compound	space group	case	theory	net moment [μB per atom]
Y2CoAl(110) surface	#123	film thickness 4.8 Å	PBEsol+SOC	0.10
Mn3Zn2Ga2	C2/m	(100) surface, 9.0 Å film	DFT-r2SCAN	1.40
RaSr2NiO5	#71	-	DFT-r2SCAN	0.00
MnFePt6Ni	#42	-	DFT-r2SCAN	1.11
CoCu3(010) surface	#12	film thickness 3.7 Å	HISS	0.51
nickel(II) chloride	#186	2D slab, thickness of 2 layers	MS2	0.67
Ni3Fe(100) surface	#129	film thickness 4.9 Å	SOGGA	1.23
Fe6Co(001) surface	#139	film thickness 9.8 Å	DFT-r2SCAN	2.72